First-principles data

| crystal | space group | case | theory | remark | result |
|---|---|---|---|---|---|
| Pd2AsSe | P21/c | (001) surface, 8.5 Å film | AM05 | - | work function 4.9 eV |
| NiAlGe | F-43m | (110) surface, 5.9 Å film | r2SCAN+rVV10 | - | surface energy 1.7 J/m² |
| VPt2Se6 | P-31m | In_{Pt} center, 25% In | r2SCAN+D3(BJ) | - | density of states within about 0.4 eV of the Fermi level 0.534 states/eV per atom; spin polarisation near the Fermi level 46.43 %; net spin moment of the cell 2.329 μB; largest spin moment on one atom 1.668 μB |
| Ti2Al | P-62m | neutral V_{Al} center, 36-atom cell, Al-rich | r2SCAN+D3(BJ) | - | defect formation energy 3.7 eV |
| In4Ga3As3Sb4 | P1 | P_{As} center (next to 4 In), 1 in 6 | PET-MAD-S 1.6 (machine-learned potential) | - | substitution energy 0.1 eV |
| HfPt3Pd4 | C2/m | Mn_{Hf} center, 1 in 4 | DFT-PBEsol | doubtful: it relaxed to a cell whose proportions differ from the given one's by over 8% | density of states within about 0.4 eV of the Fermi level 0.927 states/eV per atom; spin polarisation near the Fermi level 3.85 %; net spin moment of the cell 4.82 μB; largest spin moment on one atom 3.886 μB |
| (010) Hg3SeTe2 surface | Imm2 | 20.3 Å film | DFT-PBEsol | - | work function 4.9 eV |
| Ti2CSb | R-3m | N substituting for C, 1 in 7 | HSEsol | - | density of states within about 0.4 eV of the Fermi level 0.627 states/eV per atom |
| (11-20) Zr2TiVN4 surface | R3m | 6.2 Å film | hybrid DFT (HSE06) | - | work function 2.9 eV |
| Ag6ZnGa5 | C2/m | - | PET-OMAD-S (machine-learned potential) | - | lowest optical phonon at the zone centre (negative if imaginary) 51.97 cm⁻¹ |
| (0001) Sc4Rh2Ga surface | R-3m | 21.8 Å film | DFT (LDA) | - | density of states within about 0.2 eV of the Fermi level 0.648 states/eV per atom |
| MgSc2Ge2 | P4/mbm | neutral C_{i} center, 30-atom cell | DFT (r2SCAN) | - | largest shift of a host atom 0.308 Å |
| MnFeAs | F-43m | Zn_{Mn} center, 1 in 8 | DFT-PBEsol | doubtful | substitution energy 0.3 eV |
| Hf3ZrN4 | C2/c | - | DFT-PBEsol | - | density of states within about 0.4 eV of the Fermi level 0.298 states/eV per atom |
| Ti2Ir2NiCuGa2 | P-4m2 | - | DFT (r2SCAN) | - | lattice constant a 4.267 Å; lattice constant c 6.044 Å |
| (100) CeS2 surface | P4/nmm | 12.0 Å film | DFT (r2SCAN) | - | ionization potential 6.6 eV |
| Ir10CoAu | C2/m | - | DFT (r2SCAN) | - | density of states within about 0.4 eV of the Fermi level 1.169 states/eV per atom; energy of mixing from Ir5Au and Ir5Co in the Cmmm structure 24.42 meV/atom |
| Sc3GaAl2N6 | P-3m1 | neutral V_{Sc} center (site 1 of 2), 48-atom cell, from the pure elements | DFT (r2SCAN) | - | defect formation energy 9.3 eV |
| Lu2ZnO4 | C2/m | Zr_{Lu} center (site 2 of 2), 1 in 8 | DFT (r2SCAN) | - | net spin moment of the cell 1 μB; largest spin moment on one atom 0.146 μB |
| (10-10) K2Mg2Si2O7 surface | P-31m | 4.4 Å film | DFT (LDA) | doubtful: it includes the strain energy of another functional's geometry | surface energy 1.2 J/m² |
| ZrCoPt2 | P4/mmm | - | DFT-PBEsol | - | density of states within about 0.4 eV of the Fermi level 0.607 states/eV per atom; spin polarisation near the Fermi level -53.25 %; largest spin moment on one atom 0.850 μB |
| Ga3Al2As4Sb | Cm | - | PET-OMAD-S (machine-learned potential) | - | elastic Debye temperature 312.1 K |
| Mg5Pd4Sn | P4/mmm | - | BEEF-vdW | - | calculated band gap 0.0 eV |
| NbS2Br2 | - | 2D sheet | r2SCAN+D3(BJ)-ATM | - | electron affinity 4.0 eV |
| (010) BaAu2GeTe4 surface | I222 | 11.9 Å film | DFT-PBEsol | - | ionization potential 4.9 eV |
| Cd6S5Se | R3 | Zn_{Cd} center (site 1 of 4), 1 in 12 | DFT (r2SCAN) | - | lattice constant a 7.205 Å; lattice constant c 20.31 Å; mean distance from the doped site to its 4 nearest neighbours 2.387 Å; change in volume per atom -2.091 % |
| Hf2TiSe6 | - | sheet | hybrid DFT (HSE06) | - | electron affinity 5.0 eV |
| TaW3S5Te3 | Pm | P substituting for S (site 2 of 5), 1 in 10 | r2SCAN-L | - | density of states within about 0.4 eV of the Fermi level 0.380 states/eV per atom |
| Ti7Nb3Ga3Sb3 | P-62m | neutral Ga-on-Sb antisite, 32-atom cell | hybrid DFT (HSE06) | - | density of states within about 0.4 eV of the Fermi level 0.565 states/eV per atom |
| (100) WV2O6 surface | P42/mnm | 4.6 Å film | hybrid DFT (HSE06) | - | net moment 0.4 μB per atom |
| AuN2Te | P-1 | - | evGW0@r2SCAN | - | calculated band gap 2.1 eV |
| MgHf3Pd12 | P4/mmm | neutral V_{Hf} center (site 2 of 2), 32-atom cell | DFT-PBEsol | doubtful | density of states within about 0.4 eV of the Fermi level 0.650 states/eV per atom |